Computed values

## α-NaFeO2-type SrHfN2, (10-11) slab, terminated by half a layer of Sr, with N beneath
r²SCAN results
remark: The ionisation energy lies outside the usual range, so it may be wrong
tensile surface stress averaged over directions: 0.6 N/m

## ZnNi4O5 (C2/m), (101) slab, ZnNi4O5-terminated, with ZnNi4O5 beneath
r2SCAN+U results
outer atoms move out from slab middle (O): -0.01 Å
outer atoms move out from slab middle (Ni): -0.04 Å
outer atoms move out from slab middle (Zn): -0.02 Å

## SrMg3TiN4 (I41/a), Ti vacancy
r2SCAN with HSE06 band edges results
unpaired electrons (charge -2): 2
unpaired electrons (charge -3): 1
unpaired electrons (charge -4): 0.00

## CaAl2O(BO3)2 (R-3c), neutral calcium vacancy, Ca-rich
r²SCAN results
defect formation energy: 11.73 eV

## Li2ThCl8 (C2/m)
HSE results
computed layer band gap: 4.17 eV

## silicon(IV) oxide (P6_322), (10-10) slab, terminated by half a layer of O, with Si2O beneath
r²SCAN results
surface energy: 0.60 J/m2
lab value: SiO2 (quartz, P3121): surface energy 1.03 J/m² (single crystal, (10-10) face, fracture surface energy)

## CaFe2O4-type magnesium aluminium oxide, hydrogen interstitial defect, in the growth that favours it most
r2SCAN with HSE06 band edges results
formation energy with Fermi level at valence band top (charge +1): -0.92 eV
formation energy with Fermi level at valence band top (charge 0): 4.42 eV
formation energy with Fermi level at valence band top (charge -1): 8.53 eV

## monoclinic argentic oxide
r²SCAN results
nearest neighbours (Ag–O): 2.03 Å